Calculated properties

Formula & Space group & Method & Result \\
\hline
Sr$_{2}$PdPtSn$_{4}$ & Amm2 & r2SCAN & stiffness matrix element C$_{44}$ 17.6 GPa; stiffness matrix element C$_{55}$ 14.5 GPa; stiffness matrix element C$_{66}$ 51.2 GPa \\
Mg$_{2}$RhIn$_{3}$ & P6$_{3}$/mmc & r2SCAN & Rh 4d PDOS per atom integrated over occupied states 8.6; occupied Rh 4d band centre relative to E$_{F}$ -2.14 eV; In 5s PDOS per atom integrated over occupied states 1.1; occupied In 5s band centre relative to E$_{F}$ -6.08 eV; In 5p PDOS per atom integrated over occupied states 2.6; occupied In 5p band centre relative to E$_{F}$ -3.42 eV \\